Computed values

According to r2SCAN+rVV10//rev-vdW-DF2, the reaction Hf(CH3O)(MeCp)(CH3)* → Hf(CH3O)(MeCp)* + CH3* on Hf/N-terminated HfN(100) (remark: the same calculation in rev-vdW-DF2 missed its lab check; the saddle has no imaginary mode on a rigid slab) has a forward barrier Ea,fwd, referenced to the adsorbed reactant of 0.67 eV.
At the optB88-vdW//rev-vdW-DF2 level, *Al(CH2CHCH2)Cl2 → *Al(CH2CHCH2)Cl + *Cl on NiAl(100) (Al-terminated) (remark: the same calculation in rev-vdW-DF2 missed its lab check) shows a forward barrier Ea,fwd, referenced to the adsorbed reactant of 0.01 eV and a transition-state energy referenced to the vapor-phase reactant of -3.31 eV.
According to optB88-vdW//rev-vdW-DF2, HCl(ads) → Cl(ads) + H(ads) on Ru(0001) with 6.9 Cl atoms per nm² preadsorbed (1.02 nm² cell) (remark: the same calculation in rev-vdW-DF2 missed its lab check on clean surfaces' barriers; an adsorbed state may be short-lived; the saddle is mainly another motion than the bond's breaking) has a forward barrier Ea,fwd, referenced to the adsorbed reactant of 0.31 eV.
At the rev-vdW-DF2 level, the reaction Ni(PF3)4* → Ni(PF3)3* + PF3* on Ni/Si-terminated NiSi(111) precovered with 3.9 I per nm² (1.54 nm² cell) (remark: this method missed its lab check on clean surfaces' barriers) shows a forward barrier Ea,fwd, referenced to the adsorbed reactant of 1.08 eV and a transition-state energy referenced to the vapor-phase reactant of 0.54 eV.